Relaxed structures from a DFT study of Mg on Ti's site next to N on O's site in TiO2 (I41/amd)

They can include metastable forms, forms that only their symmetry keeps from distorting, and reference structures, such as a clean host or a free molecule. Many lattices were held, and may come from another functional. Learned potentials proposed many of the starting structures, and made any amorphous part.

A supercell with the defect (1 Mg, 1 N, 107 O and 53 Ti atoms, net moment 1 μB), relaxed in HSE06:
162
Lattice="-3.7775 7.5551 9.5809 -7.5551 3.7775 -9.5809 -13.2214 -1.8888 4.7904" pbc="T T T"
O -15.123 2.84 -6.4
O -11.356 2.838 -6.38
O -7.556 2.838 -6.293
Ti -13.202 2.831 -5.995
Ti -9.398 2.821 -6.011
Ti -5.718 2.828 -6.006
O -13.236 4.725 -5.565
O -9.454 4.72 -5.57
O -17.011 2.836 -4.005
O -13.221 2.837 -3.996
O -9.453 2.836 -3.977
O -5.665 2.836 -3.982
O -9.453 6.608 -4.022
Ti -16.998 4.71 -3.584
Ti -13.225 4.725 -3.606
Ti -9.447 4.713 -3.605
O -15.095 4.727 -3.161
O -11.336 4.696 -3.184
O -7.572 4.726 -3.164
O -9.441 8.549 -1.688
O -13.226 8.561 -1.683
O -13.22 0.92 -1.622
O -9.438 0.914 -1.615
O -16.98 0.958 -1.594
O -5.663 0.953 -1.6
O -1.889 0.994 -1.624
O -20.771 4.712 -1.617
O -16.982 4.718 -1.604
O -5.681 4.729 -1.61
O -13.187 4.772 -1.595
O -9.479 4.769 -1.598
Ti -11.341 8.826 -1.447
Ti -11.352 0.813 -1.261
Ti -7.556 0.935 -1.196
Ti -3.771 0.94 -1.192
Ti -15.137 0.953 -1.209
Ti -11.336 4.466 -1.231
Ti -18.878 4.714 -1.193
Ti -15.099 4.735 -1.19
Ti -7.569 4.734 -1.197
O -11.33 2.744 -0.861
O -18.877 2.834 -0.776
O -15.071 2.846 -0.781
O -7.582 2.837 -0.786
O -3.783 2.841 -0.778
O -18.875 6.609 -0.779
O -15.077 6.62 -0.772
O -7.584 6.616 -0.78
O -11.333 10.484 -0.834
O -11.336 6.971 -0.553
N -11.333 7.959 0.382
O -11.329 4.625 0.701
O -11.333 0.915 0.762
O -7.55 0.943 0.776
O -3.76 0.948 0.785
O -15.13 0.954 0.78
O -18.887 4.719 0.78
O -15.127 4.729 0.782
O -7.552 4.723 0.778
O -15.11 8.49 0.777
Ti -18.89 2.82 1.194
Ti -15.119 2.832 1.188
Ti -7.555 2.826 1.181
Ti -3.775 2.833 1.186
Ti -22.611 6.585 1.151
Ti -18.873 6.6 1.182
Ti -15.118 6.614 1.204
Ti -7.551 6.61 1.197
Ti -15.061 10.385 1.225
Mg -11.335 10.536 1.208
Ti -11.327 2.72 1.252
Ti -11.331 6.335 1.457
O -17.01 2.836 1.615
O -13.227 2.836 1.602
O -9.44 2.811 1.607
O -5.668 2.829 1.606
O -20.758 6.593 1.59
O -16.998 6.606 1.62
O -13.228 6.549 1.68
O -9.443 6.542 1.677
O -13.264 10.328 1.652
O -11.333 -0.906 3.157
O -7.556 2.824 3.167
O -3.783 2.826 3.173
O -15.124 2.862 3.167
O -11.326 2.856 3.151
O -18.902 6.615 3.174
O -15.139 6.641 3.201
O -7.539 6.636 3.189
O -11.33 6.549 3.297
Ti -9.43 -0.944 3.593
Ti -13.226 -0.825 3.597
Ti -17.02 2.839 3.591
Ti -9.412 2.83 3.604
Ti -5.658 2.829 3.575
Ti -1.889 2.807 3.569
Ti -13.258 2.885 3.581
Ti -20.784 6.63 3.589
Ti -17.033 6.621 3.611
Ti -5.648 6.634 3.596
Ti -13.299 6.634 3.654
Ti -9.376 6.625 3.66
O -9.441 0.947 4.017
O -13.217 1.028 3.957
O -17.013 4.726 4.009
O -13.251 4.746 4.015
O -9.412 4.712 4.026
O -5.694 4.722 3.978
O -20.795 8.501 4.01
O -17.03 8.503 4.014
O -13.225 8.502 4.026
O -9.431 8.496 4.03
O -13.22 -0.791 5.517
O -17.014 2.84 5.565
O -9.441 2.826 5.571
O -5.658 2.837 5.558
O -13.213 2.872 5.555
O -20.79 6.599 5.56
O -17.013 6.608 5.569
O -13.234 6.617 5.597
O -9.419 6.608 5.599
O -5.7 6.622 5.551
Ti -5.72 4.715 5.929
Ti -13.209 0.967 5.997
Ti -17.006 4.72 5.979
Ti -13.213 4.721 6
Ti -9.455 4.709 5.99
Ti -20.838 8.495 6.011
Ti -17.04 8.512 5.99
Ti -13.209 8.523 6.007
Ti -9.43 8.524 6.009
O -3.781 4.787 6.262
O -15.118 0.985 6.408
O -11.313 0.982 6.419
O -18.895 4.728 6.399
O -15.115 4.72 6.402
O -11.326 4.73 6.41
O -7.57 4.7 6.391
O -22.629 8.441 6.441
O -18.887 8.5 6.408
O -15.112 8.467 6.396
O -11.325 8.498 6.412
O -7.554 8.5 6.416
O -17 4.705 7.962
O -13.214 4.713 7.966
O -9.434 4.717 7.974
Ti -15.106 4.682 8.36
Ti -11.323 4.728 8.393
Ti -7.552 4.738 8.383
O -15.086 2.82 8.767
O -18.869 6.621 8.794
O -15.112 6.572 8.781
O -11.321 6.607 8.801
O -7.542 6.613 8.803
O -15.081 4.714 10.343
O -11.329 4.72 10.36
Ti -18.877 6.623 10.774
Ti -15.102 6.567 10.801
Ti -11.314 6.606 10.79
O -17.002 6.613 11.168
O -13.219 6.601 11.196
O -9.455 6.606 11.21
